Calculated properties

With DFT (r2SCAN), we obtain for MgZr₄N₅(310) surface in I4/m a workfunction of 2.06 eV.

Calculations on the (0001) surface of SrZr2N3 in P-3m1 with DFT-PBEsol yield a workfunction of 3.01 eV.

Calculations on the (20-1) surface of Ti6BN3 in P21/m with DFT (r2SCAN) yield a workfunction of 4.30 eV.

With DFT (r2SCAN), we obtain for LiPdAl₂(331) surface in Fm3̄m a workfunction of 3.70 eV.

Calculations on TaIrAs(100) surface in Pnma with DFT (r2SCAN) yield a workfunction of 4.17 eV.

Calculations on NbMnCo₂(331) surface in Fm3̄m with DFT (r2SCAN) yield a workfunction of 4.40 eV.

Calculations on the (11-26) surface of Zr3WRe5 in R-3 with DFT (r2SCAN) yield a workfunction of 4.05 eV.

With DFT (r2SCAN), we obtain for Sc₃Ni₅B₂(201) surface in P4/mbm a workfunction of 3.67 eV.

Calculations on La₂Co₅Ga₂(0001) surface in R3̄m with DFT (r2SCAN) yield a workfunction of 2.24 eV.

With DFT (r2SCAN), we obtain for Ta₄RePt₂(001) surface in I4/mmm a workfunction of 5.13 eV.

Calculations on the (110) surface of UCo2B2 in I4/mmm (no spin) with DFT-PBEsol yield a workfunction of 4.16 eV.

With DFT-PBEsol, we obtain for TaSn₂(011) surface in Fddd a workfunction of 4.24 eV.